Calculated properties

HSE06 run on zinc-blende Si0.5Ge0.5, mercury dopant on a silicon site (Hg_Si), an ordered alloy, charge -1, spin 1/2, about Cs symmetry, nucleus: Ge with 3 Si at 2.37 to 2.38 Å and 1 Hg at 2.63 Å, with the most spin (remark: sensitive to the k-mesh; the isotropic part lacks core polarization) finished: ⁷³Ge A-tensor principal component with the smallest absolute value = -28.6 MHz, ⁷³Ge A-tensor principal component (second largest in magnitude) = -28.7 MHz, ⁷³Ge principal hyperfine coupling constant (largest in magnitude) = -78.6 MHz
HSE06-D3(BJ)//r2SCAN+rVV10 with a ωB97M-V cluster correction run on Ge(110):F (1 F per top Ge), etch step (*Ge)GeF3 + HF(g) → *GeH + GeF4(g) (HF breaking the last Ge-Ge back bond; once the site has reacted with 2 F2), 1.36 nm² supercell (remark: not checked against measurements) finished: reactant adsorption energy (negative if bound) = -0.22 eV
PBEsol on HSE06 geometries run on c-BN, complex formed by a carbon dopant on a nitrogen site and a beryllium dopant on a boron site (C_N–Be_B), charge -1, spin 1/2, about C3v symmetry, nucleus: B with 4 N at 1.53 to 1.58 Å, 4.08 Å from the atom with the most spin, mean of 3 alike finished: a_iso(¹¹B) = 3.70 MHz, axial part b of the boron-11 hyperfine tensor (where A∥ = a + 2b) = 1.07 MHz, ¹¹B quadrupolar coupling constant C_Q = -0.40 MHz, integrated spin magnetization in the atom's Voronoi volume = 0.007 electrons
HSE06 run on interstitial B near the interface of HfO2/SiO2 on Si(001) (model 2), 0.0 Å into the amorphous SiO2 from interface 3, the second interface of SiO2 with HfO2, bonded to 2 O at charge +3, bonded to 2 Hf + 1 O at charge -1 (remark: one site in one model; its depth differs with its charge) finished: total spin magnetic moment (q = +2) = 1 μ_B, minimum bond length at the B atom (B–O bond), charge state +2 = 1.350 Å, IAO partial charge on B (charge state +2) = 0.47 e, Hirshfeld spin moment of the B atom carrying the most spin, charge state +2 = 0.73 μ_B
rev-vdW-DF2 run on a-InGaZnO4 terminated by OH at an areal density of 6.9 nm⁻², band of the antisymmetric C-H stretch of CH3 bonded to Al (2 modes per cell) at the reacting site after the step O-H* + O-AlMe2* → (O)2AlMe* + CH4 (earlier: AlMe3 monomer binds at O-H and loses Me as CH4), 1.2 nm² supercell (remark: not checked against measurements; one small patch, and a learned potential made the glass; the product may have lower forms) finished: IR intensity per cell with the field normal to the surface = 3.7 km/mol
r2SCAN run on indium zinc oxide (amorphous, 1 In per 2 Zn), O atom (bonded to 2 In and 2 Zn at 1.96 to 2.16 Å), defect-free, melt-quenched sample 3 (remark: such values missed their lab check; a learned potential made the glass) finished: nuclear quadrupole coupling constant C_Q of ¹⁷O = 1.79 MHz, η (EFG) = 0.51
RPBE on r2SCAN+rVV10 geometries run on short-circuited Mo(110)/wurtzite Al0.67Sc0.33N(0001)/Mo(110) capacitor, 8 cation planes thick, ordered alloy with zigzag chains of the rarer cation, bcc Mo strained to fit the film, abrupt single-domain model, with W in place of the metal of the electrode's first plane at its top interface, polarized away from the top interface (remark: the same calculation in HSE06 missed its lab check) finished: n-type SBH (polarization away from the interface) = 0.87 eV, electron barrier Φ_e at the interface with positive bound polarization charge = 1.28 eV, p-type Schottky barrier with polarisation pointing away from the interface = 2.12 eV, Schottky barrier for holes Φ_Bp (P toward the contact) = 1.72 eV
r2SCAN ΔSCF run on sandwich of non-crystalline SiO2 between TiN(001) slabs (oxygen content raised by 1.7 atoms per nm²), O atom (bonded to 1 Si at 1.62 Å, 1 Al at 1.82 Å and 1 Ti at 2.23 Å; bonded to the added Al; 2.2 Å into the amorphous SiO2 from the electrode's outer plane) at Al on N's site (2.0 Å into the amorphous SiO2 from the electrode's outer plane) in a stack (remark: atoms' shifts narrowly missed their lab check; one small model of the interface; atoms move off their sites) finished: XPS binding-energy shift of O 1s from the same atom's defect-free value = 1.13 eV
HSE06 run on InP, rhodium dopant on an indium site (Rh_In), overall spin moment 0 μB when the defect charge is +2, 1 μB when it is +1 finished: configuration-coordinate difference ΔQ between the q = +2 and q = +1 equilibrium geometries = 2.55 amu^½ Å, largest shift in atomic position between the relaxed +2 and +1 charge states = 0.14 Å
RPBE on r2SCAN geometries run on initially bare cubic TaN(100), then modified (added F: 10.4 per nm²), recoil ejection of F from the surface, kick along the outward normal to the F atom, which has 1 F-Ta bond to the surface and is outermost, 0.77 nm² cell at 0 K (remark: not checked against measurements) finished: rigid dissociation energy for loss of neutral F (no atoms relaxed) = 5.52 eV
r2SCAN run on amorphous mixed oxide of indium, gallium and zinc in the atomic proportions 5:1:3, Zn atom (bonded to 4 O at 1.96 to 2.00 Å), defect-free, melt-quenched sample 6 (remark: such values missed their lab check; a learned potential made the glass) finished: C_Q (e²qQ/h) of ⁶⁷Zn = 31.0 MHz, η (EFG) = 0.11
r2SCAN run on monoclinic O2Zr, vanadium dopant on a zirconium site, ground-state configuration in each charge state (remark: not checked against measurements) finished: charge-state -1 relaxation volume, Fermi level pinned to the valence band edge = -3.0 Å^3, V_rel (q = -1, E_F = CBM) = -3.1 Å^3
PBEsol on HSE06 geometries run on ZrSiO4 (space group I41/amd), F on O's site, charge 0, spin 1/2, about Cs symmetry, nucleus: Si with 4 O at 1.62 to 1.63 Å, 3.54 Å from the atom with the most spin (remark: this charge is never the stable one; the isotropic part lacks core polarization) finished: ²⁹Si isotropic hyperfine coupling constant = -9.23 MHz, A_dip(²⁹Si) (A∥ = A_iso + 2A_dip) = -0.68 MHz
PBEsol run on Cl at the (11-23)[1-100] symmetric tilt grain boundary in hcp Ru, one solute atom per 0.83 nm² (remark: the same calculation in r2SCAN missed its lab check) finished: E_seg at the most favorable segregation site, relative to a substitutional site in bulk Ru (negative if bound) = -2.11 eV
HSE06 run on monoclinic HfO2 (space group P21/c), Sn on Hf's site next to interstitial H, net spin 0 μB at charge -1 and 1 μB at charge -2, in a metastable form at charge -2 (remark: one charge is never the lowest (negative U); the pair isn't bound at some charges) finished: configuration-coordinate difference ΔQ between the q = -1 and q = -2 equilibrium geometries = 2.11 amu^½ Å, largest shift in atomic position between the relaxed -1 and -2 charge states = 0.22 Å
RPBE//rev-vdW-DF2 run on reaction TiBr4(g) + 8 SiH2I2(g) → TiSi2(s) + 4 SiI4(g) + 2 SiBr2(g) + 8 H2(g), per TiBr4 consumed (remark: this method missed its lab check, putting depositions too far uphill) finished: reaction energy without zero-point or thermal corrections = 3.45 eV, free energy change of the reaction at 200 °C, 1 bar of each gas = 1.02 eV, free energy change of the reaction at 300 °C, 1 bar of each gas = 0.58 eV, free energy change of the reaction at 400 °C, 1 bar of each gas = 0.12 eV
optB88-vdW//rev-vdW-DF2 run on Zr(cyclo[CCHCHCHCH])CpCl2 adsorbed on Si-terminated ZrSi2(021) (axes c < a < b) (remark: the same calculation in rev-vdW-DF2 missed its lab check) finished: formation energy (reference phases: Zr(s), CH4(g), HCl(g), H2(g)) = 4.77 eV
DD-PBE0 on HSE06 geometries run on 4H-CSi (space group P6_3mc, No. 186), complex formed by the carbon self-interstitial and a carbon-on-silicon antisite defect (C_i–C_Si), 4H polytype, charge +1, spin 1/2, on the quasi-cubic site of Si, about Cs symmetry, nucleus: C with 3 C at 1.40 to 1.47 Å, part of the defect, 1.4 Å from the atom with the most spin finished: A_iso(¹³C) = -19.7 MHz, dipolar ¹³C hyperfine coupling constant T (A∥ = a_iso + 2T) = -1.46 MHz, integrated spin magnetization in the atom's Voronoi volume = -0.002 electrons
transition-state theory on rev-vdW-DF2//r2SCAN+rVV10 run on hydroxylated rutile SnO2(110) with terminal OH at 4.7 nm⁻² and bridging OH at 4.7 nm⁻², reaction OH* + H2S → SH* + H2O (surface group's replacement), surface cell area 1.29 nm² (remark: not checked against measurements; sensitive to the slab's thickness) finished: log10 of the number of barrier crossings per second per free site from the gas at 1 Torr, 100 °C = -8.9, log10 of the number of barrier crossings per second per free site from the gas at 1 Torr, 200 °C = -6.6, log10 of the number of barrier crossings per second per free site from the gas at 1 Torr, 300 °C = -5.1, log10 of the number of barrier crossings per second per free site from the gas at 1 Torr, 400 °C = -4.1, log10 k_ads→TS (k in s⁻¹) at 100 °C = -2.8, log10 k_ads→TS (k in s⁻¹) at 200 °C = 0.2
HISS run on Ca_Ga centre near the interface of Al2O3-capped GaN(0001), interface 1 (Al2O3 on Ga-polar GaN(0001)), 3.3 Å into the GaN (remark: one site in one model; involves a charge at which the stack's own anions bond to each other; the same calculation in HSE06 missed its lab check) finished: (+1/-1) charge transition level above the VBM of GaN = 1.13 eV
r2SCAN with HSE06 band edges run on ordered Hf0.5Zr0.5O2 (space group P-1, No. 2), palladium interstitial (Pd_i), ordered alloy (remark: a lower state may be missing; a charge may not be stable; such peaks were too low in GaN) finished: E_em (radiative h⁺ capture, initial charge +1) = 1.82 eV
HSE06 run on hexagonal La2O3, complex formed by a nitrogen dopant on an oxygen site and a germanium dopant on a lanthanum site (N_O–Ge_La), charge +3, spin 1/2, on the O site with 4 La at a mean 2.39 Å, about C1 symmetry, nucleus: La with 7 O at 2.39 to 2.75 Å, 5.37 Å from the atom with the most spin (remark: the isotropic part lacks core polarization) finished: ¹³⁹La A-tensor principal component (smallest in magnitude) = 4.18 MHz, ¹³⁹La A-tensor principal component (intermediate in magnitude) = 4.25 MHz, eigenvalue of the ¹³⁹La hyperfine interaction tensor with the largest absolute value = 8.92 MHz
r2SCAN+rVV10//rev-vdW-DF2 run on TaI5 adsorbed on Al-terminated Al3Ta(110) precovered with 7.2 CH3 per nm², 1.4 nm² cell (remark: the same calculation in rev-vdW-DF2 missed its lab check on clean surfaces; an adsorbed state may be short-lived; the layer has a lower arrangement that the search missed; it binds differently on the clean surface) finished: adsorption energy difference from the bare surface (positive if weaker) = 2.17 eV
rev-vdW-DF2 run on SiHI2 adsorbate on Si-terminated NiSi2(111) bearing 15.6 Ni atoms nm⁻², 1.15 nm² surface supercell finished: net Bader charge of the adsorbate = 0.05 e, change in surface work function after adsorption = -0.12 eV, highest harmonic vibrational frequency of the adsorbate = 1482 cm-1
rev-vdW-DF2 run on a bilayer of PtSSe (Se-Pt-S from the bottom) on PtS2 in AbC AcB stacking, sites lettered from the bottom, anions in capitals, strained to a common lattice (remark: not checked against measurements) finished: vacuum-aligned VBM (upper-side vacuum) = -6.275 eV, vacuum-aligned CBM (top-side vacuum reference) = -5.338 eV
r2SCAN on HSE06 geometries run on N2OSi2 (space group Cmc2_1, No. 36), complex formed by a phosphorus dopant on a silicon site and a boron dopant on a silicon site (P_Si–B_Si), charge +1, spin 1/2, about C1 symmetry, nucleus: O with 2 Si at 1.61 to 1.65 Å, 2.69 Å from the atom with the most spin (remark: not fully relaxed) finished: ¹⁷O quadrupole coupling constant = -5.03 MHz, integrated spin magnetization in the atom's Voronoi volume = 0.026 electrons
LAK on r2SCAN geometries run on indium zinc oxide (amorphous, 1 In per 5 Zn), In atom (bonded to 5 O and 1 H; to 6 O without the defect; 2.27 Å from the defect) at an O vacancy holding one H (charge -1; as H on metal; the missing O was bonded to 1 In and 3 Zn; nearest metals Zn at 1.9 Å, Zn at 2.0 Å, Zn at 2.1 Å, In at 2.6 Å and Zn at 3.1 Å) (remark: such values missed their lab check, which had only other elements; a learned potential made the glass; metals trap two of the electrons, and in HSE06 such forms are almost never as stable as charge +1) finished: indium-115 quadrupolar coupling C_Q = 218 MHz
r2SCAN on r2SCAN+rVV10 geometries run on bare W(110), surface W atom (bonded to 10 W, and to N and Sn of the adsorbate; 0.2 Å above the adsorbate-free surface's top heavy atom; one of 2 alike) beside intact adsorbed Sn(NMe2)4, coverage 0.88 per nm² (remark: at best metastable, as a reacted form is lower) finished: initial-state Bader charge of W (no core hole) = 0.26 e, Bader charge on core-ionised W, counting the hole's positive charge = -0.33 e
LDA run on Si,Sn-codoped polar orthorhombic HfO2 (Pca2₁) with 3.12% Si and 3.12% Sn on the cation sites, unstressed, one Hf30SiSnO64 SQS, uniform polarization inversion, polar → tetragonal → reversed polar (remark: not checked against measurements; the tetragonal structure is distorted) finished: energy barrier to polarisation reversal, ΔE_b = 52.9 meV per formula unit, energy of the switched state relative to the initial state, with the dopant sites unchanged = 3.8 meV per formula unit, P_sp (half the switching charge along c) = 52.3 μC cm⁻²
transition-state theory on HSE06-D3(BJ)//r2SCAN+rVV10 run on amorphous SiO2 surface with 4.1 fluorine atoms per square nanometer, etch step (*O)SiF3 + FNO(g) → *ONO + SiF4(g) (FNO breaking the last Si-O back bond; once the site has reacted with 2 HF), Si site with initial Si-F bond lengths of 1.56, 1.57 and 1.57 Å and Si-O of 1.60 Å, cleavage of the 1.60 Å bond, 1.45 nm² surface cell (remark: r2SCAN+rVV10 missed its lab check on barriers; a lower path may exist; one patch of a glass that a learned potential made; one site of one small amorphous model; the surface is metastable, as it has a lower form) finished: decadic logarithm of the barrier-crossing frequency per vacant site in s⁻¹ from the gas at 1 Torr and 25 °C = -7.3, decadic logarithm of the barrier-crossing frequency per vacant site in s⁻¹ from the gas at 1 Torr and 250 °C = -4.1, decadic logarithm of the barrier-crossing frequency per vacant site in s⁻¹ from the gas at 1 Torr and 600 °C = -2.1, log10 of the elementary-step rate constant in s⁻¹ from the adsorbed state at T = 25 °C = -1.9, log10 of the elementary-step rate constant in s⁻¹ from the adsorbed state at T = 250 °C = 3.4, log10 of the elementary-step rate constant in s⁻¹ from the adsorbed state at T = 600 °C = 6.2
HSE06 run on tetragonal GeO2, calcium interstitial (Ca_i), lowest-energy state along the hop path (remark: a rival form or path lies close; not checked against measurements) finished: charge-state +2 relaxation volume, Fermi level pinned to the valence band edge = 25.6 Å^3, V_rel (q = +2, E_F = CBM) = 42.5 Å^3
PBE0-D3(BJ) on r2SCAN+rVV10 geometries run on a-Si:H with 10 at.% H (H12Si108 model), reaction Si-Si + CH3OH → Si-OCH3 + H-Si of one molecule with one Si-Si bond, at one 2.43 Å bond picked for a low product, with the attacked Si bonded to 4 Si, and the leaving Si to 4 Si at angles of 62°, 91° and 119° to the bond (remark: a learned potential made the glass; a higher saddle may lie on the way) finished: calculated zone-centre energy gap of the cell at the reaction's saddle point = 1.90 eV